When AgPdF5 (Immm) is calculated with r²SCAN, the log moment slope with log volume is -0.21 and the hydrostatic bulk modulus is 70.4 GPa.